First-principles data

| Crystal | Symmetry | System | Theory | Result | measured |
|---|---|---|---|---|---|
| S4 Sn1 V1 | P-3m1 | - | DFT-PBE | magnetic moment 0.17 μB per atom | - |
| manganese diboride (MnB2) | P6/mmm | -3% equibiaxial strain in (0001) | DFT-PBEsol | calculated electronic band gap 0.00 eV | unstrained MnB2 (P6/mmm): band gap 0 eV (a metal, no gap) |
| Ge2 In1 Sb1 Te5 | P3m1 | - | DFT (LDA) | electronic density of states near the Fermi level (within about 0.4 eV) 0.283 states/eV per atom | - |
| zincblende aluminium antimonide | - | uniaxial strain ε = -2% along [111] | GW (G0W0 from PBE) | calculated electronic band gap 1.48 eV | unstrained AlSb (F-43m): band gap 1.62 eV (300 K) |